Calculated properties

When AgCuIn in P3m1 is calculated with DFT-PBE, the formation energy is 0.08 eV/atom.

We ran MACE-MPA-0 (machine-learned potential) on the cobalt nickel germanide Co3NiGe2 in Pm and found that its formation energy is -0.19 eV/atom.

When the barium titanium tin oxide Ba2TiSnO6 in P4/mmm is calculated with DFT-r2SCAN, the formation energy is -2.98 eV/atom.

We ran DFT (LDA) on ordered GaTe0.5Se0.25S0.25 in P3m1 (remark: doubtful: it includes the strain energy of another functional's geometry) and found that its formation energy is -0.40 eV/atom.

When the magnesium zinc oxide Mg5ZnO6 in Cm is calculated with DFT-PBEsol, the formation energy is -2.49 eV/atom.

When BaSrHfNbO6 in F-43m is calculated with DFT-PBE (remark: doubtful: it includes the strain energy of another functional's geometry), the formation energy is -3.08 eV/atom.

When sodium iridate in C2/m is calculated with DFT-PBE, the formation energy is -1.21 eV/atom.

We ran MACE-MPA-0 (machine-learned potential) on ScAlO3 in Cm and found that its formation energy is -3.31 eV/atom.